DFT-PBE gives a thin film exposing the (11-20) face of niobium diboride (NbB2) (~9 Å thick, outermost Nb replaced by W) a work function of 5.38 eV.
DFT-r2SCAN gives the (001) surface of delta′-Ti2N (space group I41/amd) (8.8 Å film) a work function of 3.60 eV.
DFT-PBEsol gives NbSbF(11-20) (space group R3m, No. 160) (7.6 Å thick) a work function of 4.83 eV.
DFT-PBEsol predicts that D1a WNi4(110) (12.0 Å thick) has a work function of 4.60 eV.
vdW-DF-cx gives the (001) surface of Zr2N (space group P42/mnm) (4.9 Å film) a work function of 3.52 eV.
DFT (LDA) gives intermetallic CaIn2(11-20) (space group P6_3/mmc, No. 194) (4.9 Å thick) a work function of 3.52 eV.
DFT-PBE gives intermetallic TaW(010) (space group Imma, No. 74) (4.6 Å thick) a work function of 4.53 eV.
SCAN predicts that I substituting for Te in a sheet of HfSeTe (25% I) (remark: doubtful) has a work function of 4.44 eV.
DFT-PBEsol predicts that the (110) surface of AuCu2Sn3 (space group C2/m) (8.2 Å film) has a work function of 4.45 eV.
DFT-PBEsol gives a (11-20) film of AlCu (about 8 Å thick, with Co for the outermost Al) a work function of 4.73 eV.
DFT-PBEsol predicts that the (10-10) surface of AuCu3Sn4 (space group P-3m1) (3.6 Å film) has a work function of 4.38 eV.
DFT-HSE06 predicts that Sn2SSe(11-20) (space group R-3m, No. 166) (6.3 Å thick) (remark: doubtful: the step to a band edge, which was taken from another method's bands, may not hold here) has a work function of 4.49 eV.
DFT-PBEsol gives the (001) surface of Si2C (space group Fd-3m) (10.1 Å film) a work function of 4.04 eV.
r2SCAN+rVV10 predicts that substitutional Zr on the Bi site (Zr(Bi)) in a sheet of GeBiInTe4 (in-plane ε_xx = ε_yy = +1%, 1/4 substitution) (remark: doubtful) has a work function of 4.67 eV.
DFT-PBEsol predicts that intermetallic Mn2CoNi(110) (space group P4/mmm, No. 123) (8.1 Å thick) has a work function of 4.74 eV.
PBEsol+D3(BJ) predicts that an isolated sheet of SiSSe (space group P3m1, No. 156) (5 ML) (remark: doubtful) has a work function of 5.87 eV.
DFT (LDA) gives an isolated sheet of yttrium tantalum selenide (YTaSe6) (space group Pm, No. 6) (1 ML) (remark: doubtful) a work function of 5.70 eV.
In the lab, Hf (hcp, P63/mmc) shows a work function of 3.9 eV (photoemission). DFT-PBEsol predicts that the (110) surface of Hf (space group Fm-3m) (9.4 Å film) has a work function of 3.37 eV.
DFT-PBE gives substitutional Sb on the Ta site (Sb(Ta)) in a sheet of tantalum(IV) selenide (TaSe2) (14.3% Sb doping) a work function of 5.37 eV.
DFT-PBE gives intermetallic Y3Al2(100) (space group P4_2/mnm, No. 136) (4.1 Å thick) a work function of 3.19 eV.
DFT-PBE gives the (11-20) surface of zirconium titanium carbide (ZrTiC2) (space group R-3m, No. 166) (8.0 Å thick) a work function of 3.70 eV.
MS2 predicts that the (100) surface of scandium niobium silicide (ScNbSi2) (space group Pmn2_1, No. 31) (7.4 Å thick) has a work function of 3.83 eV.
DFT-PBE predicts that a thin film exposing the (110) face of intermetallic TiAu (~7 Å thick, outermost Au replaced by Pt) has a work function of 4.06 eV.
DFT-PBEsol predicts that B2 iron rhodium(110) (6.3 Å thick) has a work function of 4.97 eV.
DFT (LDA) predicts that the (11-20) surface of tantalum niobium carbide (TaNbC2) (space group P-6m2, No. 187) (9.2 Å thick) has a work function of 4.40 eV.
DFT-PBEsol gives PtSeTe(11-20) (space group P3m1, No. 156) (5.9 Å thick) a work function of 5.12 eV.
In the lab, La (A3 (hexagonal), P63/mmc) shows a work function of 3.3 eV (thermionic emission). revPBE+D3(BJ) gives hexagonal close-packed lanthanum metal(10-10) (12.7 Å thick) a work function of 2.90 eV.
revPBE gives the (100) surface of NbTiO4 (space group I-4m2) (5.9 Å film) a work function of 3.54 eV.
DFT (LDA) predicts that an isolated sheet of zirconium titanium selenide (ZrTiSe4) (space group P2/m, No. 10) (2 ML) has a work function of 5.52 eV.
DFT-r2SCAN gives a thin film exposing the (010) face of calcium diantimonide (CaSb2) (roughly 9 angstroms thick) a work function of 3.88 eV.
DFT-PBEsol gives the (11-20) surface of Al2Ni (space group P-3m1) (8.3 Å film) a work function of 4.38 eV.
DFT-r2SCAN gives TiGeSi(010) (space group Imm2, No. 44) (5.2 Å thick) a work function of 4.20 eV.